DFT results

The vacancy–P complex (V_Si–P_Si) in zinc-blende GeSi (F-43m) (an ordered alloy, net spin 1 μB at charge -2 and 0 μB at charge -3) was studied in hybrid DFT (HSE06) (remark: the same atoms are lower as another defect; such barriers missed their lab check, and real ones can be far lower), where its classical capture barrier from the configuration-coordinate curves (electron capture at charge -2) equals 0.01 eV, its Marcus capture barrier (electron capture at charge -2) equals 0.01 eV and its Marcus capture barrier (hole capture at charge -3) equals 1.63 eV.

the reaction Cu(P(CH3)3)(acac)* → Cu(acac)* + P(CH3)3* on Al-terminated θ-CuAl2(001) precovered with 5.5 C2H5 per nm² (1.83 nm² cell, acac: acetylacetonate) was studied in optB88-vdW//rev-vdW-DF2 (remark: the same calculation in rev-vdW-DF2 missed its lab check on clean surfaces' barriers; the surface itself rearranges; the layer rearranges into a higher form than its reference, and a lower one may exist; a lower path, on which other bonds change too, may exist; any barrier to entering the layer is left out), where its energy of the transition state relative to the gas-phase reactant equals -0.43 eV.

An N atom (in C8H25HfN4; bonded to 2 C and Hf; one of 3 alike) of reacted Hf(NMe2)4 (turned into C8H25HfN4 (with H from the slab, on N and O)) on aminated (001) surface of monoclinic HfO2 with 3.8 bridging NH2 and 3.8 bridging OH groups per nm² (coverage 0.95 per nm²) was studied in r²SCAN on r²SCAN+rVV10 geometries (remark: the surface is metastable, as it has a lower form; other products may be lower), where its Bader charge of N (ground state) equals -1.30 e, its Bader charge of N (with the core hole, counting its charge) equals -1.21 e, its adsorbate's gain of Bader electrons with the core hole (which overstates the charge transfer) equals 0.15 and its range of the initial-state N 1s shifts over the like atoms (highest less lowest) equals 0.24 eV.

Within PBEsol at r²SCAN's lattice, the Ga–Be complex (Ga_As–Be_Ga) in GaAs (gallium(III) arsenide) (charge -1, C3v symmetry, local vibrational mode: the 2nd highest of 2) (remark: may lie within the host's longitudinal optical band) is found to have a harmonic wavenumber (64-site cell, one k-point) of 285 cm-1.

The band of the scissor of NH2 bonded to Si (4 modes per cell) at the reacting site before the step N-H* + SiMe3(NMe2) → N-SiMe3* + HNMe2 on amorphous Si3N4 with 4.3 NH2 and 4.3 NH per nm² (1.2 nm² cell) was studied in r²SCAN+rVV10 (remark: such values missed their lab check in r2SCAN+rVV10; one small patch, and a learned potential made the glass), where its harmonic wavenumber (intensity-weighted mean) equals 1551 cm-1 and its harmonic wavenumber with D in place of H equals 1162 cm-1.

Os on Mg's site in MgO (Fm-3m) (charge +1, spin 1/2, about D4h symmetry, nucleus: Mg with 6 O at 2.07 to 2.13 Å, 3.02 Å from the atom with the most spin, mean of 4 alike) was studied in r²SCAN on HSE06 geometries, where its quadrupole coupling eQVzz/h of ²⁵Mg equals -1.78 MHz and its net spin on the atom (in its Voronoi cell) equals 0.003 electrons.

The vacancy–N complex (V_Al–N_O) in rhombohedral LAO (charge +2) was studied in DFT (r2SCAN), where its Bader charge of O (mean over 2 atoms 3.1 Å from the defect's centre) equals -1.56 e, its Bader charge of O (one atom 3.3 Å from the defect's centre) equals -1.45 e, its Bader charge of Al (one atom 4.0 Å from the defect's centre) equals 2.50 e, its Bader charge of La (one atom 4.1 Å from the defect's centre) equals 2.15 e and its Bader charge of O (one atom 4.4 Å from the defect's centre) equals -1.58 e.

A Zn atom (bonded to 4 O; 2.95 Å from the defect) at interstitial H (charge -1; as H on metal; nearest metals Zn at 1.6 Å, Zn at 1.7 Å, Zn at 2.5 Å, Zn at 3.0 Å and Ga at 3.0 Å) in amorphous GaZnO_x (Ga/Zn = 1/5) was studied in LAK on r²SCAN geometries (remark: such values missed their lab check; a learned potential made the glass; usually not the lowest form at this charge; includes a lasting rearrangement of the glass), where its quadrupole coupling C_Q of ⁶⁷Zn equals -30.2 MHz.

Within PBE0-D3(BJ)//ωB97X-D3(BJ), the gas-phase dissociation SbCl3(SMe2) → SbCl2(SMe2) + Cl (remark: not checked against measurements) is found to have a bond dissociation energy at 0 K of 3.43 eV.

Within optB86b-vdW on r²SCAN geometries, solute Ru atoms in ZrSi2 (zirconium disilicide) (Cmcm) (rich limits set by the pure elements or spontaneous vacancies, ignoring other compounds) (remark: the same calculation in r2SCAN missed its lab check) is found to have an equilibrium activation energy of diffusion by Zr vacancies, from its most stable site (Zr-rich) of 10.20 eV and an equilibrium activation energy of diffusion by Zr vacancies, from its most stable site (Si-rich) of 6.18 eV.

Within r²SCAN+rVV10, a gain peak (mostly the antisymmetric C-H stretch of CH3 bonded to N) in the infrared difference spectrum (after less before, reacting groups only, field normal to the surface, 20 cm-1 line width) of the step O-HfCl3* + Me2NNH2 → O-HfCl2(NHNMe2)* + HCl (earlier: HfCl4 binds at O-H and loses Cl as HCl) on α-cristobalite SiO2(101) with 4.9 single silanols per nm² (1.6 nm² cell) (remark: not checked against measurements; the product may have lower forms) is found to have an infrared intensity gained (per cell, as that of one line of the same height) of 2.6 km/mol.

A Si-on-La substitution in A-lanthana (net spin 0 μB at charge +1 and 1 μB at charge 0) was studied in HISS (remark: one charge is never the lowest (negative U); depends on the cell's size; the host also self-traps holes; such values missed their lab check), where its emission width at 0 K (hole capture at charge 0) equals 0.48 eV.